First-principles data

DD-r2SCAN + one-dimensional multiphonon theory with HSE06 coupling predicts that a H–C defect pair (H_i–C_O) in monoclinic HfO2 (O site, CN = 3 (Hf), d_avg = 2.08 Å, M = 0 μB (q = +3), 1 μB (q = +2), metastable at q = +3) (remark: it has rearranged away from the named sites; one charge is never the lowest (negative U); the carrier changes its orbital on the way; one vibration describes it poorly; from an extrapolated curve; near or past the s-wave limit, so it only shows fast capture; such values missed their lab check badly, and real capture can be far faster) has an electron capture cross-section σn at room temperature via direct multiphonon emission, defect charge q = +3 before capture of 2e-13 cm². HSE06 on r2SCAN geometries gives an O atom (bonded to 1 In, 1 Ga and 1 Zn; 3.65 Å from the defect) at interstitial H (charge -1; as a hydroxyl; nearest metals Zn at 2.3 Å, Ga at 2.4 Å, Zn at 2.7 Å, In at 2.8 Å and Ga at 2.8 Å) in amorphous oxide with a metal composition of In:Ga:Zn = 3:1:2 (remark: such values missed their lab check; a learned potential made the glass; it may ionize in a larger cell; metals trap two of the electrons, and in HSE06 such forms are almost never as stable as charge +1; includes a lasting rearrangement of the glass; the sign means little, as η is near 1) a C_Q(¹⁷O) of -3.63 MHz. r2SCAN predicts that a B–Au defect pair (BSi–AuSi) in Si (charge 0, Cs but nearly C3v symmetry, local vibrational mode: the 2nd highest of 2) (remark: the ground state's spin is unsure; a nearby empty level may soften the modes too much; another spin is lower in r2SCAN) has a harmonic frequency of 609 cm⁻¹, a harmonic frequency calculated in the 64-atom host supercell with one k-point of 637 cm⁻¹, a harmonic vibrational frequency with the defect's ¹¹B replaced by ¹⁰B of 631 cm⁻¹ and a harmonic LVM frequency ω with one ³⁰Si instead of ²⁸Si at a distance of 2.06 Å from the defect B atom of 606 cm⁻¹. HSE06 on r2SCAN+rVV10 geometries predicts that vacancy-compensated Ba-doped ZrO2 (monoclinic, P21/c) with 6.25% Ba on cation sites and 3.12% vacancies on O sites (no applied stress, one SQS realization with cell contents Zr30Ba2O62) (remark: not checked against measurements) has an energy referenced to the polar Pca21 structure of -32.5 meV per formula unit.